At the CCSD(T)//ωB97X-D3(BJ) level, gaseous SnH3(vinyl) (name: trihydrido(vinyl)tin) (remark: not checked against measurements; the ion is at best metastable) shows an adiabatic electron affinity (EA_a) of -0.51 eV and a VDE (anion) of 0.79 eV.
At the B2GP-PLYP-D3(BJ)//ωB97X-D3(BJ) level, gaseous Al2Cl6 (name: aluminium trichloride dimer) (remark: not checked against measurements) shows an electron affinity (adiabatic, anion rearranged) of 1.60 eV and an E(neutral) − E(anion) at the rearranged anion geometry of 4.93 eV.
According to ωB97M-V//ωB97X-D3(BJ), gaseous GaMe2(CO) (name: carbonyldimethylgallium) (remark: not checked against measurements) has an adiabatic electron affinity (EA_a) of 0.77 eV.
According to PBE0-D3(BJ)//ωB97X-D3(BJ), gaseous Hf(OEt)4 (name: tetraethoxohafnium) (remark: not checked against measurements; the ion is at best metastable) has an adiabatic electron affinity (EA_a) of -0.70 eV and a VDE (anion) of 1.19 eV.
According to PBE0-D3(BJ)//ωB97X-D3(BJ), gaseous SnMe(NH2)3 (name: triamido(methyl)tin) (remark: not checked against measurements; the ion is at best metastable) has an adiabatic electron affinity (EA_a) of -0.12 eV and a VDE (anion) of 1.04 eV.
At the r2SCAN-D4//ωB97X-D3(BJ) level, gaseous CH2ClBr (name: bromochloromethane) (remark: not checked against measurements) shows an EA_ad (anion is a loosely bound fragment complex) of 1.09 eV.
At the ωB97M-V//ωB97X-D3(BJ) level, gaseous SiF2(hfac) (name: difluoro(hexafluoroacetylacetonato)silicon) (remark: not checked against measurements) shows an adiabatic electron affinity (EA_a) of 2.23 eV.
According to r2SCAN-D4//ωB97X-D3(BJ), gaseous Mo(dmae) (name: (2-dimethylaminoethoxo)molybdenum) (remark: not checked against measurements; a ground state's spin is unsure) has an electron affinity (adiabatic, anion rearranged) of 0.22 eV and an E(neutral) − E(anion) at the rearranged anion geometry of 0.60 eV.